First-principles data

orthorhombic Ga1 Ti1 V2 in Cmcm, No. 63, (010) surface plane
functional: PBEsol
electron work function: 3.87 eV

orthorhombic Na2 O3 V1 in Pnma, No. 62, (011) surface plane
functional: HSE06, as a correction to r2SCAN+rVV10
ionization energy (HSE06): 3.42 eV
HSE06 electron affinity of the most stable surface: -0.22 eV